First-principles data

| crystal | case | functional | remark | armchair lattice constant [angstrom] | unit-cell length along the zig-zag direction [angstrom] | vertical centre-to-centre distance between the highest and lowest atoms [angstrom] | off-center displacement of the metal ions along the armchair axis [angstrom] | vacuum-to-vacuum electrostatic potential step (top minus bottom) [V] |
|---|---|---|---|---|---|---|---|---|
| an SnS-type monolayer of SiGeSe2 (Si and Se above, Ge and Se below) | relaxed from a polar start | r2SCAN+rVV10 | not checked against measurements; another form is lower than the polar one | 4.766 | 3.638 | 2.58 | 0.682 | -0.505 |
| SnS-type Janus monolayer SiGeS2 having Si–S atoms on the top face and Ge–S atoms on the bottom face | relaxed from a polar start | r²SCAN | not checked against measurements; another form is lower than the polar one | 4.773 | 3.419 | 2.56 | 0.823 | -0.686 |